DFT results

Task: estimate the DFT-PBE result for the (0001) face of dhcp Co (6.0 Å thick film).
Answer: DOS near E_F (about ±0.2 eV) 1.275 states/eV per atom, spin polarisation near the Fermi level -77.95 % and maximum atom-resolved spin moment 1.761 μ_B

Task: estimate the r2SCAN+rVV10 result for a (001)-oriented film of Nb (about 12 Å thick, with titanium in place of the outermost niobium).
Answer: DOS near E_F (about ±0.2 eV) 1.230 states/eV per atom